Computed values

wurtzite manganese(II) oxide | r²SCAN+U | net magnetization per magnetic atom after relaxation of the spin directions 0.00 μB